First-principles data

Q: What does RPBE-D3(0) on r2SCAN+rVV10 geometries give for one F guest atom on free-standing monolayer 1H-MoS2 with a top-and-bottom pair of V_S (closest possible) (remark: r2SCAN+rVV10 missed the one such barrier measured; bonds of the sheet break open; only between two bound sites, not for getting free; leaving the opening costs more; partly strain, at r2SCAN+rVV10's lattice constant)?
A: The activation energy for crossing the sheet from the site where it lands is 2.33 eV.

Task: estimate the G0W0@ωB97X-D3(BJ)//ωB97X-D3(BJ) result for gaseous ZnCpEt (name: (cyclopentadienyl)(ethyl)zinc) (remark: not checked against measurements).
Answer: EB of occupied level 2 (numbered from the HOMO, degenerate levels grouped) 9.4 eV, EB of occupied level 3 (numbered from the HOMO, degenerate levels grouped) 12.1 eV, EB of occupied level 4 (numbered from the HOMO, degenerate levels grouped) 12.5 eV, EB of occupied level 5 (numbered from the HOMO, degenerate levels grouped) 13.1 eV, EB of occupied level 6 (numbered from the HOMO, degenerate levels grouped) 13.8 eV and EB of occupied level 7 (numbered from the HOMO, degenerate levels grouped) 14.0 eV

Q: What does r2SCAN give for Mg on Si's site next to a vacancy of Si in 4H-SiC (P63mc) (on the quasi-cubic site of Si and the quasi-cubic site of Si, net spin 1 μB at charge -1 and 2 μB at charge -2, in a metastable form at charge -2) (remark: the same atoms are lower as another defect; may be a broken-symmetry spin state; the spin is unsure; the pair isn't bound at some charges)?
A: The offset ΔQ of the potential energy curve minima for charge states -1 and -2 is 3.63 amu^½ Å and the maximum displacement of any atom between the q = -1 and q = -2 geometries is 0.76 Å.

Task: estimate the harmonic transition-state theory on optB88-vdW//rev-vdW-DF2 result for the reaction Ti(N(CH3)2)2Cl2* + H* → Ti(N(CH3)2)Cl2* + HN(CH3)2* on Si-terminated C54-TiSi2(111) precovered with 13.9 H per nm² (1.36 nm² cell) (remark: the same calculation in rev-vdW-DF2 missed its lab check on clean surfaces' barriers; the surface itself rearranges; the layer rearranges into a higher form than its reference, and a lower one may exist; may include a further rebuilding of the surface; the barrier may be too low, as DFT didn't follow the whole path; DFT didn't follow the whole path; may be too fast, as any rise to the separated fragments isn't counted).
Answer: lg(kf/s⁻¹) at 200 °C, site-normalised, unit coverages -5.4, lg(kf/s⁻¹) at 300 °C, site-normalised, unit coverages -2.4 and lg(kf/s⁻¹) at 400 °C, site-normalised, unit coverages -0.3